First-principles data

| Compound | Space group | System | Functional | Remark | Result |
|---|---|---|---|---|---|
| In$_{4}$P$_{2}$AsSb | P3m1, No. 156 | - | MS2 | doubtful: it includes the strain energy of another functional's geometry | formation energy -0.16 eV/atom |
| Sn$_{2}$S$_{3}$Se | Ima2, No. 46 | - | PET-MAD-S 1.6 (machine-learned potential) | - | volume 24.4 Å³/atom |
| SnIn$_{2}$Rh$_{2}$ | P-3m1, No. 164 | (0001) plane strained biaxially by -3% | PBEsol | - | density of states within about 0.2 eV of the Fermi level 0.394 states/eV per atom; mean in-plane stress, positive in tension -6.770 GPa |
| AlScCu$_{2}$S$_{3}$Se | P1, No. 1 | - | HSE06 | - | volume 20.7 Å³/atom |
| SnZrFeLiO$_{6}$ | R3, No. 146 | - | OFR2 | not the ground state; doubtful: the cell isn't fully relaxed | volume 11.2 Å³/atom |
| Cr$_{2}$SiMoC$_{4}$ | P3m1, No. 156 | cell parameters taken from Ti$_{2}$SiMoC$_{4}$ | PET-OMat-S (machine-learned potential) | - | lowest optical phonon at the zone centre (negative if imaginary) 88.67 cm⁻¹ |
| La6Al2O | Fm-3m | - | r2SCAN | - | volume 28.8 Å³/atom |
| ZrNbAl2Ga2 | Imm2 | - | LDA | - | formation energy -0.44 eV/atom |
| Ba2AgSb | Fm-3m | - | PBEsol | - | lowest optical phonon at the zone centre (negative if imaginary) 56.63 cm⁻¹; mean lattice thermal conductivity at 300 K 1.019 W/(m K); mean lattice thermal conductivity at 300 K with a single isotope of each element 1.021 W/(m K) |
| Rb3K3Hg3Te2Se | Imm2 | - | PET-OMAD-S+D3(BJ) (machine-learned potential) | - | volume 31.9 Å³/atom |
| Ag$_{2}$Ba$_{2}$SeTeCl$_{2}$ | P4mm, No. 99 | - | HISS+SOC | - | lowest optical phonon at the zone centre (negative if imaginary) 31.75 cm⁻¹ |
| Bi$_{2}$CaS$_{4}$ | R-3m, No. 166 | - | RS-DDH | - | calculated smallest direct gap 1.809 eV |
| Hg$_{2}$SiGeP$_{4}$ | I-4, No. 82 | - | PBEsol | - | elastic Debye temperature 309.8 K |
| AuTlI$_{2}$ | C2/m, No. 12 | under uniaxial strain of +1% in the [001] direction, other dimensions fixed | PBEsol | without LO-TO splitting | highest zone-center phonon 201 cm-1 |
| PbCdK$_{2}$O$_{4}$ | P2/m, No. 10 | - | SevenNet-l3i5 (machine-learned potential) | - | bulk modulus 66 GPa |
| ScLu$_{2}$F$_{9}$ | R-3, No. 148 | - | PET-MAD-S 1.6 (machine-learned potential) | - | shear modulus (Hill average) 44.30 GPa; Young's modulus (Hill average) 114.4 GPa; highest zone-centre vibration of the computed cell 565.1 cm⁻¹; energy of mixing from LuF3 and ScF3 in the P-3m1 structure -0.837 meV/atom; Poisson's ratio (Hill average) 0.291; longitudinal speed of sound in a polycrystal 5.024 km/s |